DFT results

bare monoclinic HfO2(-111), I atom (bonded to 2 Hf of the surface) of reacted SiI4 (split into I3Si (on Hf and O) and I (on Hf)), coverage 0.76 per nm² by HSE06 ΔSCF on r2SCAN+rVV10 geometries (remark: its lab check passed, but had no case like this; other products may be lower) → I 3d5/2 BE (vs. E_vac of the adsorbate-free surface, one-point calibration to experiment) 623.97 eV
bilayer of GaSe-type GaInSe2 (Se-In-Ga-Se from the bottom) on ZrSe2 in AbC BccB stacking, stacking notation starts at the bottom, capitals mark anions, common in-plane lattice imposed on the layers by LDA (remark: not checked against measurements) → VB edge position relative to E_vac on the upper side -5.511 eV, EC − E_vac,top -5.098 eV
perovskite BaZrO3:Si (1 Si_Zr per 8 f.u.), σ = 0, SG P1, apc ≤ bpc ≤ cpc by PBEsol (remark: not checked against measurements; functionals disagree on how polar it is; its symmetry isn't settled; includes local shifts around the defects) → polar displacement parallel to a averaged over zirconium sites 0.018 Å, average polar displacement of Zr along b 0.019 Å, average polar shift of Zr in the c direction 0.021 Å
SiO2-covered Si3N4, added Al atom (bonded to 4 N at 1.77 to 2.05 Å; 1.4 Å into the amorphous Si3N4 from the interface) at a Si dangling bond (backed by three N) with Al in place of the Si (charge +2; 1.4 Å into the amorphous Si3N4 from the interface) in a stack by PBEsol ΔSCF on HSE06 geometries (remark: atoms' shifts narrowly missed their lab check; one small model of the interface; atoms move off their sites) → Al 2p core-level binding energy referenced to the a-Si3N4 VBM (calibrated against one experimental line) 75.72 eV
Al2O3(s) (space group R-3c), etch reaction 1/2 Al2O3(s) + 3 HCl(g) + 2 THF(g) → AlCl3(THF)2(g) + 1.5 H2O(g) by HSE06-D3(BJ)//r2SCAN+rVV10 (remark: only r2SCAN+rVV10 has a lab check's verdict) → overall reaction energy, normalized per atom removed -0.66 eV
Y/P co-substituted Pca2₁ Hf0.5Zr0.5O2 (Y on 3.12% of cation sites, P on 3.12% of cation sites), zero stress, single Hf15Zr15YPO64 SQS, lowest-energy unconstrained switching path found, 32 f.u. reversed by r2SCAN+rVV10 → cell volume per cation at the saddle point 33.68 Å3, calculated energy band gap (at the transition state) 4.32 eV
the reaction NH3* + I* → NH2* + HI* on Mo(321) precovered with 6.3 I per nm², 1.11 nm² cell by rev-vdW-DF2 (remark: this method missed its lab check on clean surfaces' barriers) → ETS − EIS, with the reactants adsorbed separately as the initial state 1.94 eV, change in apparent activation energy relative to the clean surface, both measured from the gas phase 1.55 eV
m-ZrO2 (111) slab in vacuum (P21/c, 6 cation layers), unpassivated, 1 Si on Zr sites per 49 Å² surface cell, dopants in the central layers by r2SCAN+rVV10 (remark: not checked against measurements; the k-mesh can miss a band edge) → surface ionization potential on the side where the vacuum level lies higher 7.09 eV, lower of the two faces' vacuum levels minus the valence band edge energy 6.67 eV, EA (higher-vacuum-level surface) 3.25 eV, EEA on the low-vacuum-level side of the slab 2.84 eV, calculated energy band gap (counting any surface states) 3.84 eV
low-density a-InGaZnO4 (ρ = 5.53 g/cm³), O atom (bonded to 1 Ga and 2 Zn; 3.21 Å from the defect) (the higher in coupling of 2 such) at two interstitial H from a split H2 (charge 0; as one H on metal and a hydroxyl; the metals nearest to either H are Zn at 1.7 Å, Zn at 1.7 Å, Zn at 2.3 Å, Ga at 2.4 Å and Ga at 2.6 Å) by r2SCAN (remark: such values missed their lab check; a learned potential made the glass) → ¹⁷O NMR quadrupolar coupling parameter C_Q 5.66 MHz, EFG asymmetry parameter η 0.44
GaP, palladium at the gallium position, ground-state configuration in each charge state by DD-r2SCAN (remark: the spin is unsure; not checked against measurements) → lowest principal value of the elastic dipole tensor for q = -1, EF = E_VBM (positive = expansive) -3.6 eV, intermediate principal value of the elastic dipole tensor (positive = expansive) for charge state -1, Fermi level at the VBM -2.8 eV, most positive principal value of the elastic dipole tensor for charge state -1, Fermi level pinned at the VBM (positive for an expansive defect) 4.6 eV
hydroxylated α-cristobalite SiO2(101) (single silanols, 4.9 OH/nm²), reaction Y-O-H* + LaCp3 → Y-O-La(C5H5)2* + CpH (next cycle's ligand exchange; following O-H* + YCp3 → O-Y(C5H5)2* + CpH and then O-Y(C5H5)2* + H2O → O-Y(C5H5)(OH)* + CpH and then O-Y(C5H5)(OH)* + H2O → O-Y(OH)2* + CpH; the grafted Y is bonded to three O and one OH of the surface), 1.63 nm² supercell by RPBE//r2SCAN+rVV10 (remark: not checked against measurements; a surface group had already gained or lost an atom, unlike in the equation; the starting fragment isn't quite the equation's) → energy change on reactant adsorption (adsorbed minus separated) -0.45 eV, energy of the separated products relative to the separated reactants 0.29 eV, energy of the separated products relative to the separated reactants for the best site identified -0.40 eV, ΔE_rxn from separated reactants to products still adsorbed on the surface 0.22 eV, desorption energy E_des of the gaseous product 0.07 eV
Ge–Si bond oxidation by aqueous H2O2/NH3 in the GeH2(OH)-SiH3 cluster model of SiGe, 3 additional explicit water molecules, 1 M preassociated etchant, stepwise oxidation by r2SCAN-D4/SMD//B3LYP-D4 (remark: this method missed its lab check) → complexation free energy at 25 °C (reactant complex minus separated reactants) 18.7 kJ mol⁻¹, Gibbs energy of activation Δ‡G for TS1 measured from the isolated reactants (formation of the Si-O bond, 25 °C) 44.7 kJ mol⁻¹, Gibbs free energy of the intermediate (bond intact) relative to the separated reactants at 25 °C 34.8 kJ mol⁻¹, Gibbs energy of the second transition state relative to the separated reactants (Ge-O forms, Ge-Si breaks, O-O breaks and 2 H transfers, 25 °C) 30.8 kJ/mol, product-complex free energy at 25 °C, referenced to the free reactants -426.9 kJ mol⁻¹
GaN(0001) with 75% of the surface Ga atoms terminated by NH2 and 25% by NH3, etch step *Ga + *NH2 + HF(g) + HF(g) → *Ga-F + HF(g) + NH3(g) (HF turning NH2 into NH3, with a second HF as the proton's relay), 1.05 nm² surface cell by ωB97M-V//r2SCAN+rVV10 (remark: not checked against measurements; a barrierless path may exist; a higher saddle may lie on the way; the polar slab has an unscreened field; the saddle covers only a later part of the step) → Ea from the initial state of the path 1.36 eV, ETS relative to the separated reactants -0.21 eV
SiH2I2* → SiH2I* + I* over Si-terminated tetragonal WSi2(112) in the presence of 4.0 N(CH3)2 per nm², surface cell area 1.24 nm² by RPBE//rev-vdW-DF2 (remark: the barrier may be too high, as the path starts above the reactants' lowest state; the saddle has no imaginary mode on a rigid slab; the layer rearranges into a higher form than its reference, and a lower one may exist) → reverse reaction barrier with respect to separately adsorbed products 2.00 eV, Ea,app (from the gas-phase reactant) 2.43 eV
reaction Al(CH3)3* → Al(CH3)2* + CH3* on the Al/Sc termination of Al3Sc(111) precovered by CH3 at 8.6 per nm², surface cell area 1.16 nm² by r2SCAN+rVV10//rev-vdW-DF2 (remark: the same calculation in rev-vdW-DF2 missed its lab check on clean surfaces' barriers; the barrier may be too high, as the path starts above the reactants' lowest state) → activation energy (Ea) relative to the adsorbed reactant state 1.96 eV, reverse reaction barrier with respect to separately adsorbed products 0.92 eV, Ea,app (from the gas-phase reactant) 1.32 eV
a-In-Ta-O (In:Ta = 5:1) containing an H_i defect, -1 charge state, OH with O bonded to In×3 (2.07/2.22/2.46 Å), d(H···O) = 1.55 Å to the next O by r2SCAN (remark: a learned potential made the glass; this method's wavenumbers just missed their lab check) → harmonic vibrational frequency of the O-H stretch 2770 cm⁻¹, length of the O–H bond 1.012 Å, QB(H) 0.62 e